Compound, System, Functional, Remark, Ir-O distance in the transition state (breaking bond) [Å], C-O distance in the transition state (forming bond) [Å], Magnitude of the transition state's imaginary frequency (rigid slab) [cm-1], Net Bader charge on the adsorbate in the transition state [e], Zero-point correction to the forward barrier [eV]
Ir(acac)2(ads) + O(ads) → Ir(acac)(ads) + CH3C(O)2CHC(CH3)O(ads) on Ir(100), acac: acetylacetonate, rev-vdW-DF2, "the saddle is only one stage's, and another may be higher; the barrier may be too low, as DFT didn't follow the whole path; the barrier may be far too high, as the path may not begin at the reactant's lowest pose; DFT didn't follow the whole path; the saddle is mainly another motion than the bond's breaking", 3.15, 1.37, 44, -1.38, 0.05